Computed values

## cubic Yb4As3, (110) face, a half layer of As termination above YbAs
r²SCAN+rVV10 results
work function φ: 3.85 eV

## tetragonal Y3ScAg4 intermetallic (space group P4/mmm), (100) face, a half layer of Ag termination above Y3Sc
r²SCAN results
work function φ: 3.72 eV

## orthorhombic calcium palladium silicide Ca2Pd2Si (space group Fdd2), (111) face, CaPd termination above Ca
r²SCAN results
work function φ: 2.97 eV

## trigonal ScMgPd2Ga2 intermetallic (space group P-3m1), (10-10) face, PdGa termination above PdGa
r²SCAN results
work function φ: 4.33 eV

## monoclinic Ta10W intermetallic (space group C2/m), (40-3) face, Ta10W termination above Ta10W
r²SCAN results
work function φ: 4.84 eV

## hexagonal calcium antimonide Ca5Sb3 (space group P63/mcm), (10-11) face, a half layer of Ca termination above Sb
r²SCAN+rVV10 results
work function φ: 3.26 eV

## orthorhombic cobalt aluminum germanide Co4Al3Ge (space group Pmmm), (011) face, CoAl termination above CoGe
r²SCAN results
work function φ: 4.15 eV

## tetragonal barium silver germanide BaAg2Ge2 (space group I4/mmm), (001) face, Ba termination above Ge
r²SCAN results
work function φ: 1.90 eV

## TaVW (space group Imma), (101) surface, ending in half a plane of Ta over VW2
r²SCAN results
work function φ: 4.08 eV

## hexagonal ErHg3 intermetallic (space group P63/mmc), (10-11) face, 2 Hg termination above ErHg
r²SCAN results
work function φ: 4.10 eV

## AuBe5-type ZrNi5, (100) face, Ni termination above 2 Ni
r²SCAN results
work function φ: 4.68 eV

## rhombohedral Ti2CN (space group R-3m), (10-11) face, N termination above Ti
r²SCAN results
work function φ: 5.22 eV

## BaPtSn3 (space group I4mm), (112) surface, ending in Sn over BaSn2
r²SCAN results
work function φ: 3.73 eV

## hexagonal ZrRhGa intermetallic (space group P-62m), (11-20) face, Ga termination above 2 Zr
r²SCAN results
work function φ: 3.85 eV

## La3Sn (space group Pm-3m), (110) surface, ending in half a plane of La over LaSn
r²SCAN results
work function φ: 2.80 eV

## nickelphosphide (Ni3P), (101) face, a half layer of Ni termination above Ni and NiP
r²SCAN results
work function φ: 4.85 eV